DFT results

* orthorhombic VNO2F6 (No. 65): r2SCAN+D3(BJ) average volume per atom 12.0 A^3/atom
* cubic NbNi7 (No. 225): SevenNet-0 (machine-learned potential) average volume per atom 11.7 A^3/atom
* 2H-CuAlO2 (P63/mmc): DFT (r2SCAN) average electron effective mass 0.72 m_e
* Au2In2Bi (P3m1), on the lattice of Au2In2Sb: DFT (LDA) DOS within ~0.2 eV of EF 0.406 states/eV per atom
* cubic MnAu2Ga (No. 225), fixed MnRh2Ga cell: hybrid DFT (HSE06) magnetic moment 1.06 μ_B/atom
* rhombohedral Cu3Se2 (No. 155), at 12 gigapascals: DFT (r2SCAN) volume change -10.91 %
* trigonal MgCd2ZnTe4 (No. 156): PET-OMAD-S (machine-learned potential) ΔEf -0.48 eV/atom
* tetragonal ZrS (zirconium monosulfide) (No. 129), uniaxial strain ∥ [100]: +2%: hybrid DFT (HSE06) DOS within ~0.2 eV of EF 0.463 states/eV per atom, average Fermi velocity 6.177 10⁵ m/s
* monoclinic ordered RuAs1.5P0.5 (No. 6): hybrid DFT (HSE06) optical absorption threshold at 10 per micron 1.863 eV, optical reflectance for 589 nm light 45.32 %, real part of the complex refractive index at 589 nm 4.895, imaginary part of the refractive index at 589 nm 1.029, real part of the complex refractive index at 193 nm 2.157, imaginary part of the refractive index at 193 nm 3.180
* monoclinic H4CdO2F2 (No. 12): vdW-DF average volume per atom 10.6 A^3/atom
* monoclinic Hf2SnSiO8 (No. 10): MACE-MPA-0 (machine-learned potential) (remark: without LO-TO splitting) highest Γ-point phonon frequency 816 cm⁻¹
* tetragonal Pd2NiSn (No. 123): GAM average volume per atom 15.7 A^3/atom
* hexagonal YZnGa (No. 194): BEEF-vdW DOS within ~0.2 eV of EF 0.460 states/eV per atom
* rhombohedral NaYSSe (No. 160): SevenNet-l3i5 (machine-learned potential) min. optical phonon freq. at Γ (imag. as negative) 103.8 cm⁻¹
* trigonal LaAg3Sb2 (No. 164), +3.38% [1-100]/[11-20] shear strain: SCAN0 theoretical bandgap 0.86 eV
* monoclinic AlNi7 (No. 10): DFT (r2SCAN) average volume per atom 10.8 A^3/atom
* tetragonal Ca2AgCuS2F2 (No. 115): evGW0@r2SCAN theoretical bandgap 2.44 eV
* orthorhombic BaCaMnO4 (No. 42): DFT (PBEsol) (remark: doubtful: it relaxed to a cell whose proportions differ from the given one's by over 8%) ΔEf -2.51 eV/atom
* cubic ZrCo2In (No. 225): DFT (PBEsol) bulk elastic modulus 168 GPa
* trigonal HfPtS3Te (No. 156), uniaxial strain ∥ [0001]: +3%: r2SCAN+rVV10 average electron effective mass 0.65 m_e
* triclinic Li4SnSiS6 (No. 1): hybrid DFT (HSE06) average volume per atom 20.8 A^3/atom
* trigonal MgAs2O6 (No. 162): DFT (r2SCAN) average volume per atom 9.9 A^3/atom
* rhombohedral Sr2CuO2I (No. 166), -2.4% (0001) biaxial strain, out-of-plane dimension fixed: hybrid DFT (HSE06) theoretical min. direct gap 4.232 eV, E_strain 11.61 meV atom⁻¹, average in-plane normal stress (+ tensile, − compressive) -3.235 GPa
* tetragonal CrPb4S2Te3 (No. 107): DFT (r2SCAN) theoretical bandgap 0.00 eV